The band of the Si-Cl stretch of Cl bonded to Si (mixed with the motion of the slab's own bonds; one mode per cell) at the reacting site after the step O-H* + SiH2Cl2 → O-SiH2Cl* + HCl on hydroxylated α-Al2O3(0001) slab bearing 15.3 bridging OH per square nanometer of surface (1.4 nm² per periodic cell) was studied in DFT (PBEsol) (remark: not checked against measurements; the product may have lower forms; less sure, as it couples to atoms that were held; rough, from few k-points), where its in-plane IR intensity per cell (x + y) equals 220 km/mol. The band of the antisymmetric C-H stretch of CH3 bonded to C (the higher in wavenumber of 2 such; one mode per cell) at the reacting site after the step EtSH → SEt* + H* (EtSH dissociates at a bond to H) on clean Cu(111) (0.9 nm² per periodic cell) was studied in r²SCAN+rVV10 (remark: not checked against measurements; the product may have lower forms), where its out-of-plane IR intensity per cell equals 2.1 km/mol. The band of the twist of NH2 bonded to two Si (mixed with the Mo-N stretch of N bonded to Mo and Si; the higher in wavenumber of 2 such; one mode per cell) at the reacting site after the step N-MoF5* + N2H4 → N-MoF4(NHNH2)* + HF (earlier: MoF6 binds at N-H and loses F as HF; one surface proton had also moved) on β-phase Si3N4 (0001) surface with areal densities of 6.0 NH2/nm² and 6.0 NH/nm² (1.5 nm² per periodic cell) was studied in r²SCAN+rVV10 (remark: not checked against measurements; the product may have lower forms), where its out-of-plane IR intensity per cell equals 67 km/mol. Within DFT (PBEsol), the band of the O-H stretch of weakly hydrogen-bonded OH bonded to Si (the lower in wavenumber of 2 such; one mode per cell) at the reacting site after the step Hf-O-H* + ZrCl4 → Hf-O-ZrCl3* + HCl (earlier: HfCl4 binds at O-H and loses Cl as HCl, then H2O replaces the grafted group's Cl with OH, releasing HCl (three times)) on α-cristobalite SiO2(101) with 4.9 single silanols per nm² (1.6 nm² cell) (remark: not checked against measurements; the product may have lower forms; rough, from few k-points) is found to have an in-plane IR intensity per cell (x + y) of 290 km/mol. The band of the Si-H stretch of SiH bonded to three Si (one mode per cell) at the reacting site after the step SiH2CH3* → SiH* + CH4(g) (at two bonded surface atoms (Si-SiH2CH3 and Si-H)) on otherwise H-saturated Si(110) surface (1.3 nm² per periodic cell) was studied in DFT (PBEsol) (remark: not checked against measurements; the product may have lower forms), where its out-of-plane IR intensity per cell equals 4.1 km/mol. The band of the Ge-Si stretch of SiH3 bonded to Ge (one mode per cell) at the reacting site after the step SiH4(g) → SiH3* + H* (at two bonded surface atoms (bare Ge and bare Ge)) on otherwise H-saturated Ge(110) surface (1.4 nm² per periodic cell) was studied in DFT (PBEsol) (remark: not checked against measurements; the product may have lower forms), where its out-of-plane IR intensity per cell equals 0.0 km/mol. Within r²SCAN+rVV10, the band of the bend of NH bonded to Al and Si (mixed with the Al-N stretch of NH bonded to Al and Si; symmetric Si-C stretch of CH3 bonded to Si; the lower in wavenumber of 2 such; one mode per cell) at the reacting site after the step N-H* + SiMe3(NMe2) → N-SiMe3* + HNMe2 on NH2/H-terminated AlN(10-10) (one NH2 on each surface Al, one H on each surface N) (0.9 nm² per periodic cell) (remark: not checked against measurements; the product may have lower forms; less sure, as it couples to atoms that were held) is found to have an out-of-plane IR intensity per cell of 3.6 km/mol. Within rev-vdW-DF2, the band of the scissor of NH2 bonded to Ga (the 4th highest in wavenumber of 4 such; 3 modes per cell) on (0001) surface of GaN with three quarters of the outermost gallium atoms bonded to NH2 and the remainder to NH3 (1.0 nm² per periodic cell) (remark: not checked against measurements; the slab has an unscreened polarization field) is found to have an out-of-plane IR intensity per cell of 17 km/mol.